HSE run on SrCaSi (Pnma), (101) surface, ending in SrSi over Sr, from the bulk band edges finished: electron affinity (EA) = 2.18 eV
r²SCAN run on YAlS3 (Pnma), (100) surface, ending in 2 S over Y, from the bulk band edges finished: electron affinity (EA) = 3.66 eV
HSE run on MgFeSn2O6 (P1), (1-11) surface, ending in O over 2 O, from the bulk band edges finished: electron affinity (EA) = 4.54 eV
HSE run on β-magnesium pyrophosphate(010), Mg termination above 2 O, from the bulk band edges finished: electron affinity (EA) = 0.24 eV
HSE run on Cr4GaNiSe8(100) (F-43m), half a plane of Ni termination above Cr2Se4, from the bulk band edges finished: electron affinity (EA) = 4.83 eV
r²SCAN run on Ca2Al2SiO7 (C2AS) (P21), (10-1) surface, O termination above AlO, from the bulk band edges finished: electron affinity (EA) = 1.85 eV
r2SCAN+rVV10 run on HfW2O8 (hafnium tungstate) (P-3m1), (0001) surface, O termination above W, from the bulk band edges finished: electron affinity (EA) = 5.15 eV
HSE run on SrGeO3 (strontium germanate) (P-1), (010) surface, 3 O termination above 2 Sr, from the bulk band edges finished: electron affinity (EA) = 1.69 eV
HSE run on BaO2Se2SrZn2(11-20) (P3m1), BaO2Se2SrZn2 termination above BaO2Se2SrZn2, from the bulk band edges finished: electron affinity (EA) = 1.76 eV
HSE run on AgCaSb(10-10) (P63mc), AgSb termination above 2 Ca, from the bulk band edges finished: electron affinity (EA) = 3.62 eV
r²SCAN run on B (boron) (Pnnm), (001) surface, B termination above B and 3 B, from the bulk band edges finished: electron affinity (EA) = 3.31 eV
r²SCAN run on HfTiO4 (hafnium titanate) (I41/a), (112) surface, O termination above 2 O, from the bulk band edges finished: electron affinity (EA) = 3.49 eV
r2SCAN+rVV10 run on As2Cs4MnS8(010) (P-1), Cs termination above S, from the bulk band edges finished: electron affinity (EA) = 2.30 eV
r2SCAN+rVV10 run on PbSnTe2 (R3m), (10-14) surface, ending in Pb over Te, from the bulk band edges finished: electron affinity (EA) = 4.10 eV
r2SCAN+U run on Sr2GaWO6 (P21/c), (10-2) surface, ending in half a plane of Ga over O, from the bulk band edges finished: electron affinity (EA) = 2.62 eV
HSE run on O13Sr5V3(10-11) (P63/m), half a plane of O termination above half a plane of Sr, O, half a plane of O and SrVO, from the bulk band edges finished: electron affinity (EA) = 3.54 eV